First-principles data

HSE06 on r2SCAN geometries run on amorphous 1:4:1 indium-gallium-zinc oxide, Ga atom (neighbours O at 1.82, 1.83, 1.85 and 1.88 Å; nearest metal Zn at 2.76 Å; 3.68 Å from the defect) at interstitial H (charge +1; as a hydroxyl; nearest metals Ga at 2.4 Å, Ga at 2.4 Å, Zn at 2.4 Å, Ga at 2.8 Å and Zn at 3.1 Å) (remark: such values missed their lab check; a learned potential made the glass) finished: ⁷¹Ga quadrupolar coupling constant C_Q = 13.7 MHz, η (EFG) = 0.82
RPBE//r2SCAN+rVV10 run on rearranged form of fluorinated hexagonal La2O3(0001), with F, after adsorbing 1.7 HF per nm², removal of one surface atom as H2O(g), 1.20 nm² cell (remark: not checked against measurements; a rebuilt layer, which a real surface needn't reach; an upper bound) finished: ΔE_removal at the most favorable site found, with any ligands drawn from the surface = 0.78 eV
rev-vdW-DF2 run on the reaction SiHN(CH3)2* → SiN(CH3)2* + H* on Co/Si-terminated CoSi2(110) (remark: not checked against measurements) finished: Δ_rE for separately adsorbed species = -0.36 eV
optB88-vdW on rev-vdW-DF2 geometries run on bare tetragonal SrTiO3(001), TiO2-ended, ordered monolayer of the thiol C18H38S (R-SH → RS* + H*, R = octadecyl, H* on a surface anion) (remark: this kind of calculation missed its lab check; at one density or more, protons moved, so the layer isn't quite the equation's product) finished: surface coverage giving the lowest energy per molecule, out of 3.3 and 4.95 = 4.95 molecules/nm²
r2SCAN+rVV10 run on rutile SnO2(110) with 14.0 H/nm² adsorbed on the clean surface, 1.29 nm² cell (remark: a rebuilt layer, which a real surface needn't reach; electrons probably enter the slab's conduction band, so it's sensitive to the cell and method; sensitive to the slab's thickness) finished: highest occupied state of the slab's upper half relative to the vacuum level = -4.59 eV, conduction band minimum of the slab's upper half relative to vacuum = -3.14 eV
r²SCAN run on amorphous 2:1:3 indium-gallium-zinc oxide, Zn atom (with a share of the trapped electrons; neighbours O at 1.92, 2.03 and 2.11 Å; nearest metal In at 2.49 Å; 4.28 Å from the defect) at interstitial H (charge -1; as a hydroxyl; nearest metals In at 2.3 Å, In at 2.5 Å, Zn at 2.5 Å, Zn at 2.6 Å and Zn at 2.7 Å) (remark: not checked against measurements; a learned potential made the glass; metals trap two of the electrons, and in HSE06 such forms are almost never as stable as charge +1; without the cell's charged background, about 0.2 eV higher per unit of positive charge; with the core hole its sign may differ) finished: initial-state Zn 1s core-level binding energy shift relative to the Zn average in the defect-free film = 0.68 eV, ΔE_B(Zn 1s, initial state) with respect to the same site in the defect-free cell = 0.55 eV
harmonic transition-state theory on RPBE//rev-vdW-DF2 run on the reaction CH3NH* → CH3N* + H* on Sc/Si-terminated ScSi(010) (axes c < a < b) finished: log10 k_f(200 °C) in s⁻¹ = -4.2, log10 k_f(300 °C) in s⁻¹ = -1.3, log10 k_f(400 °C) in s⁻¹ = 0.8, base-10 logarithm of the per-site reverse rate constant in s⁻¹ at 300 °C and unit coverages = 3.9
GGA-PBEsol run on Mg segregant at the coincidence interface between Rh(111) and β-Si3N4(0001), one solute atom per 1.56 nm², matched at 25:3 surface cells, rotated by 30°, Si3N4 strained by 2% and 2% (remark: not checked against measurements; an idealized interface, with no sites tried inside the Si3N4) finished: segregation energy at the preferred site with respect to the substitutional position in bulk Rh (negative = exothermic) = -0.97 eV
PBEsol on HSE06 geometries run on alpha-Al2O3, (Zn_Al–Ga_Al) defect complex, charge +1, spin 1, about C1 symmetry, nucleus: O with 3 Al at 1.88 to 1.98 Å and 1 Zn at 2.04 Å, 2.63 Å from the atom with the most spin (remark: HSE06, which gave the structure, may spread the hole too far) finished: ¹⁷O isotropic hyperfine coupling constant = -8.81 MHz, anisotropic part b of the ¹⁷O hyperfine interaction (A∥ = a_iso + 2b) = -15.4 MHz, ¹⁷O nuclear quadrupole coupling e²Qq/h = -3.48 MHz, N↑ − N↓ in the atom's Voronoi cell = 0.194 electrons
r2SCAN+rVV10 run on β-Si3N4(0001) slab terminated by 6.0 NH2 and 6.0 NH per square nanometer of surface, N atom (in a molecule with no bond to the surface; bonded to 2 C and Mo; accepting an H bond from N; one of 2 alike) of intact adsorbed Mo(NtBu)2(NMe2)2, coverage 0.67 per nm² finished: d_min(N–C) = 1.45 Å, longest N–C bond = 1.46 Å, internuclear distance of the nitrogen-molybdenum bond = 1.98 Å, accepted H-bond length (H···acceptor, N donor) = 2.30 Å, z coordinate relative to the highest non-hydrogen atom of the slab without adsorbate = 3.0 Å
PBEsol ΔSCF on r2SCAN+rVV10 geometries run on bare In0.5Ga0.5As(110), surface Ga atom (bonded to 3 As, and to C of the adsorbate; 0.7 Å below the adsorbate-free surface's top heavy atom) beside intact adsorbed CO, coverage 0.69 per nm² (remark: its lab check passed, but had no case like this; the alloy is an ordered stand-in) finished: Ga 2p3/2 core-level shift with respect to the substrate line = 0.24 eV
LAK + Landauer transport run on substitutional W (Si site) at the (101) twin boundary of NiSi in the MnP structure, 0.99 solute atoms per nm² (remark: the same calculation in r2SCAN missed its lab check on pure metals' clean boundaries; a lower structure may exist; may not be converged) finished: Δγ_GB (specific resistance change from the clean GB) = 0.2 fΩ m², resistance-area product = 1.96 fΩ m², average electron reflection coefficient = 54.7 %, G/A (Landauer) = 0.2797 ×10¹⁵ S/m²
HSE06-D3(BJ)//r2SCAN+rVV10 with a CCSD(T) cluster correction run on α-cristobalite SiO2(101) slab with 4.9 single Si–OH groups per square nanometer of surface, reaction Zn-O-H* + AlMe3 → Zn-O-AlMe2* + CH4 (next cycle's ligand exchange; following O-H* + ZnMe2 → O-ZnMe* + CH4 and then O-ZnMe* + H2O → O-Zn(OH)* + CH4; the grafted Zn is bonded to one O and one OH of the surface), 1.63 nm² cell (remark: not checked against measurements; includes a rearrangement after desorption) finished: gaseous product desorption energy = -0.09 eV
ωB97M-V//ωB97X-D3(BJ) run on gas-phase ligand exchange Ir(Me-amd)(CO)2 + BH3 → IrH(CO)2 + BH2N(C(CH3)(NCH3))(CH3), Me-amd: N,N'-dimethylacetamidinate (remark: not checked against measurements) finished: reaction free energy ΔG at 100 °C and 1 bar = 18.6 kJ mol⁻¹, reaction free energy ΔG at 200 °C and 1 bar = 14.3 kJ mol⁻¹, reaction free energy ΔG at 300 °C and 1 bar = 9.9 kJ mol⁻¹, reaction free energy ΔG at 400 °C and 1 bar = 5.5 kJ mol⁻¹
harmonic transition-state theory on RPBE//rev-vdW-DF2 run on reaction Ru(EtCp)* → Ru* + (EtCp)* on Al/Ru-terminated RuAl(110) (remark: DFT didn't follow the whole path) finished: log10 k_f(200 °C) in s⁻¹ = -8.2, log10 k_f(300 °C) in s⁻¹ = -4.4, log10 k_f(400 °C) in s⁻¹ = -1.7, base-10 logarithm of the per-site reverse rate constant in s⁻¹ at 300 °C and unit coverages = 8.2
PBEsol at r2SCAN's lattice run on monoclinic Ga2O3, (Zn_Ga–Si_Ga) defect complex, charge +1, at a 4-fold site of Ga, C1 symmetry, local vibrational mode: the 3rd highest of 4, mainly a stretch of O-Si (remark: its lab check passed, but had no case like this) finished: harmonic vibrational wavenumber = 831 cm⁻¹